Within PET-MAD-S 1.6+D3(BJ) (machine-learned potential), orthorhombic GeAsSe (Pnna, orthorhombic) ((001) biaxial strain, ε = +1.5%) is found to have a lowest zone-center optical phonon frequency (negative if imaginary) of 24.40 cm⁻¹.

monoclinic Cu₂Au₂SnPbO₄ (C2, monoclinic) was studied in SevenNet-l3i5 (machine-learned potential) (remark: without LO-TO splitting), where its highest phonon wavenumber at q = 0 (without LO–TO splitting) equals 506 cm⁻¹.

tetragonal Li₂HgSnTe₄ (I4̄2m, tetragonal) was studied in DFT (PBEsol) (remark: doubtful), where its average lattice thermal conductivity at 300 K equals 1.336 W/m-K and its lattice thermal conductivity κ_⊥ (normal to c) at 300 K equals 1.589 W/m-K.

Within MACE-MPA-0 (machine-learned potential), tetragonal ScNbO₄ (I4₁/a, tetragonal) (remark: without LO-TO splitting) is found to have a highest phonon wavenumber at q = 0 (without LO–TO splitting) of 758 cm⁻¹.

monoclinic ordered Ba₀.₅Sr₀.₅MoO₄ (Pm, monoclinic) ((100) biaxial strain, ε = -1.6%) was studied in DFT (PBEsol), where its volume equals 15.8 Å3/atom.

Within mBEEF, K3In2Cl5 (I4/mmm) is found to have an electron effective mass m* of 0.45 m0.

Within r2SCAN+D3(BJ)-ATM, orthorhombic NH₄I (Imm2, orthorhombic) is found to have a lowest zone-center optical phonon frequency (negative if imaginary) of -116.8 cm⁻¹, an average ε_∞ of 2.836 and a polarization-averaged long-wavelength refractive index of 1.684. Experimentally, NH4I (Fm-3m) has a refractive index of 1.701 (at 589 nm).

ZrAuGe2 (P4/nmm) (on the lattice of ZrCuGe2) was studied in r2SCAN meta-GGA (remark: without LO-TO splitting), where its highest phonon wavenumber at q = 0 (without LO–TO splitting) equals 258 cm⁻¹.

Within r2SCAN meta-GGA, monoclinic ordered Al₀.₂₅In₀.₇₅P (Cm, monoclinic) is found to have a calculated density of 4.231 g/cm^3, a mean nearest-neighbor separation of 2.461 angstrom, an a-axis lattice constant of 15.18 angstrom, a b of 4.087 angstrom, a c of 7.078 angstrom and a cell angle beta (conventional cell) of 117.7 °.

Ag2HgGeTe4 (I-4) was studied in DFT (PBEsol), where its volume equals 31.3 Å3/atom.

Nb₂GaC MAX phase (P6₃/mmc, hexagonal) was studied in r2SCAN meta-GGA, where its volume equals 14.4 Å3/atom.

orthorhombic ordered CaZnSi₀.₂₅Ge₀.₇₅ (Imm2, orthorhombic) was studied in DFT (PBEsol), where its polycrystalline longitudinal elastic wave velocity v_l equals 5.075 km/s, its polycrystalline transverse sound velocity equals 3.138 km/s and its Debye temperature from elastic constants equals 374.6 K.